DFT results

At the r2SCAN meta-GGA level, an O atom (bonded to 1 In and 2 Ga; 3.46 Å from the defect) at interstitial H (charge +1; as a hydroxyl; nearest metals Ga at 2.5 Å, Zn at 2.7 Å, In at 2.9 Å, Ga at 3.0 Å and In at 3.0 Å) in amorphous InGaZnO4 of low density (5.24 g/cm³) (remark: such values missed their lab check; a learned potential made the glass) shows a quadrupole coupling C_Q of ¹⁷O of 5.67 MHz and a field-gradient asymmetry η of 0.23.